Computed values

| Formula | System | Method | Remark | Result |
|---|---|---|---|---|
| rearranged form of hydroxylated tetragonal SrTiO3(001), SrO-ended, with OH that bridge two Sr and lattice OH, after replacing 1.7 OH per nm² by Cl | reaction OH(surface) + 1/2 Cl2(g) → Cl(surface) + 1/2 O2(g) + 1/2 H2(g), 1.21 nm² cell | rev-vdW-DF2//r²SCAN+rVV10 | not checked against measurements | mean ΔE$_{rxn}$ from zero up to this coverage 0.58 eV |
| rearranged form of bare C54-TiSi2(001), after adsorbing 11.5 S per nm² | reaction 1/2 S2(g) → S(surface), 1.57 nm² cell | rev-vdW-DF2//r²SCAN+rVV10 | not checked against measurements; a rebuilt layer, which a real surface needn't reach | mean ΔE$_{rxn}$ from zero up to this coverage -2.14 eV; interval-averaged reaction energy (coverage from 7.7/nm² to the current coverage) -1.44 eV |
| initially unpassivated rhodium (111) surface with bromine adsorbed to an areal density of 16.1 atoms/nm² | reaction 1/2 Br2(g) → Br(surface), 0.75 nm² cell | r²SCAN+rVV10 | this method missed its lab check; a rebuilt layer, which a real surface needn't reach; r2SCAN+rVV10's magnetism here may be an artefact | mean ΔE$_{rxn}$ from zero up to this coverage -1.25 eV; interval-averaged reaction energy (coverage from 12.1/nm² to the current coverage) -0.74 eV |
| initially bare Nb(110), after adsorbing 9.8 S per nm² | reaction H2S(g) → S(surface) + H2(g), 0.92 nm² cell | r²SCAN+rVV10 | this method missed its lab check; a rebuilt layer, which a real surface needn't reach | mean ΔE$_{rxn}$ from zero up to this coverage -2.92 eV |
| initially bare Mo(211), after adsorbing 1.0 Br per nm² | reaction 1/2 Br2(g) → Br(surface), 0.97 nm² cell | rev-vdW-DF2//r²SCAN+rVV10 | r2SCAN+rVV10 missed its lab check; r2SCAN+rVV10's magnetism here may be an artefact | mean ΔE$_{rxn}$ from zero up to this coverage -3.00 eV |
| Ge(100)-(2×1) + 1 H per dimer atom + 12.5 O/nm² | reaction H2O(g) → O(surface) + H2(g), 1.28 nm² cell | r²SCAN+rVV10 | this method missed its lab check on metals; a rebuilt layer, which a real surface needn't reach | mean ΔE$_{rxn}$ from zero up to this coverage -0.26 eV |
| hydroxylated α-Al2O3(1-102), with 4.1 terminal OH and 4.1 bridging OH per nm², after replacing 8.2 OH per nm² by Cl | reaction OH(surface) + 1/2 Cl2(g) → Cl(surface) + 1/2 O2(g) + 1/2 H2(g), 1.22 nm² cell | HSE06//r²SCAN+rVV10 | not checked against measurements; a rebuilt layer, which a real surface needn't reach; the starting surface has a lower form | mean ΔE$_{rxn}$ from zero up to this coverage 1.89 eV |
| initially bare Si(111), with adatoms and rest atoms (2×2), after adsorbing 1.3 Br per nm² | reaction 1/2 Br2(g) → Br(surface), 1.53 nm² cell | RPBE//r²SCAN+rVV10 | r2SCAN+rVV10 missed its lab check on metals | mean ΔE$_{rxn}$ from zero up to this coverage -1.90 eV |
| initially bare Au(100), after adsorbing 3.0 H per nm² | reaction H(g) → H(surface), 1.34 nm² cell | r²SCAN+rVV10 | this method missed its lab check | mean ΔE$_{rxn}$ from zero up to this coverage -2.35 eV |
| initially bare Ag(111), after adsorbing 13.9 N per nm² | reaction N(g) → N(surface), 0.86 nm² cell | RPBE//r²SCAN+rVV10 | r2SCAN+rVV10 missed its lab check; a rebuilt layer, which a real surface needn't reach; the slab may be too thin | mean ΔE$_{rxn}$ from zero up to this coverage -1.96 eV |
| initially unpassivated aluminum (100) surface with nitrogen adsorbed to an areal density of 0.8 atoms/nm² | reaction 1/2 N2(g) → N(surface), 1.27 nm² cell | RPBE//r²SCAN+rVV10 | r2SCAN+rVV10 missed its lab check; a rebuilt layer, which a real surface needn't reach | mean ΔE$_{rxn}$ from zero up to this coverage -0.47 eV |
| initially clean NiSi(010) (Pnma setting, b the shortest axis) after adsorption of 14.2 S/nm² | reaction S(g) → S(surface), 1.13 nm² cell | RPBE//r²SCAN+rVV10 | not checked against measurements; a rebuilt layer, which a real surface needn't reach; the starting surface has a lower form | mean ΔE$_{rxn}$ from zero up to this coverage -3.77 eV |
| rearranged form of fluorinated hexagonal La$_{2}$O$_{3}$(0001), with F, after adsorbing 0.8 HF per nm² | reaction HF(g) → HF(surface, split or whole), 1.20 nm² cell | r²SCAN+rVV10 | not checked against measurements; a rebuilt layer, which a real surface needn't reach | mean ΔE$_{rxn}$ from zero up to this coverage -1.34 eV |
| bixbyite Y$_{2}$O$_{3}$(111) with 3.1 bridging OH nm⁻², after Br substitution of 2.1 OH nm⁻² | reaction OH(surface) + HBr(g) → Br(surface) + H2O(g), 1.94 nm² cell | r²SCAN+rVV10 | not checked against measurements | mean ΔE$_{rxn}$ from zero up to this coverage -1.02 eV; interval-averaged reaction energy (coverage from 1.0/nm² to the current coverage) -0.83 eV |
| initially bare monoclinic WO$_{3}$ (001) surface after exchanging 2.8 O nm⁻² for 2 F apiece | reaction O(surface) + 2 HF(g) → 2 F(surface) + H2O(g), 1.08 nm² cell | rev-vdW-DF2//r²SCAN+rVV10 | not checked against measurements | mean ΔE$_{rxn}$ from zero up to this coverage -0.70 eV; interval-averaged reaction energy (coverage from 1.8/nm² to the current coverage) -0.69 eV |
| 4H-SiC(0001), with one H on each top Si atom, after replacing 1.0 H per nm² by I | reaction H(surface) + HI(g) → I(surface) + H2(g), 0.98 nm² cell | (RPA+rSE)@PBEsol//r²SCAN+rVV10 | r2SCAN+rVV10 missed its lab check on metals; on the hexagonally stacked one of this polytype's two terraces | mean ΔE$_{rxn}$ from zero up to this coverage -0.88 eV |
| initially unpassivated GaN(10$\bar{1}$0) with hydrogen adsorbed to an areal density of 2.0 atoms/nm² | reaction H(g) → H(surface), 0.99 nm² cell | r²SCAN+rVV10 | not checked against measurements | mean ΔE$_{rxn}$ from zero up to this coverage -3.29 eV |
| O-covered buckled-dimer Si$_{0.5}$Ge$_{0.5}$(100)-p(2×2) (6.5 O per nm², starting from the bare surface) | reaction O(g) → O(surface), 1.23 nm² cell | RPBE//r²SCAN+rVV10 | r2SCAN+rVV10 missed its lab check on metals; a rebuilt layer, which a real surface needn't reach; one random arrangement of the alloy | mean ΔE$_{rxn}$ from zero up to this coverage -6.50 eV |
| initially bare Si-Co-Si-trilayer-terminated CoSi$_{2}$(111) after adsorption of 3.6 Br per nm² | reaction Br(g) → Br(surface), 1.10 nm² cell | RPBE//r²SCAN+rVV10 | not checked against measurements | mean ΔE$_{rxn}$ from zero up to this coverage -2.30 eV |
| restructured clean m-ZrO$_{2}$(001) after substituting 2 Br for each of 2.8 O atoms per nm² | reaction O(surface) + 2 HBr(g) → 2 Br(surface) + H2O(g), 1.07 nm² cell | r²SCAN+rVV10 | not checked against measurements; a rebuilt layer, which a real surface needn't reach | mean ΔE$_{rxn}$ from zero up to this coverage -1.97 eV; interval-averaged reaction energy (coverage from 0.9/nm² to the current coverage) -1.40 eV |
| initially bare GaAs(110), after adsorbing 8.9 H per nm² | reaction 1/2 H2(g) → H(surface), 1.35 nm² cell | r²SCAN+rVV10 | this method missed its lab check on metals | mean ΔE$_{rxn}$ from zero up to this coverage -0.18 eV; interval-averaged reaction energy (coverage from 5.9/nm² to the current coverage) -0.24 eV |
| initially unpassivated tantalum (110) surface with chlorine adsorbed to an areal density of 3.3 atoms/nm² | reaction Cl(g) → Cl(surface), 0.92 nm² cell | r²SCAN+rVV10 | this method missed its lab check | mean ΔE$_{rxn}$ from zero up to this coverage -5.11 eV |
| initially bare diamond(100), with symmetric dimers (2×1), after adsorbing 7.9 O per nm² | reaction 1/2 O2(g) → O(surface), 1.01 nm² cell | RPBE//r²SCAN+rVV10 | r2SCAN+rVV10 missed its lab check on metals; a rebuilt layer, which a real surface needn't reach; r2SCAN+rVV10's magnetism here may be an artefact | interval-averaged reaction energy (coverage from 4.0/nm² to the current coverage) -2.51 eV |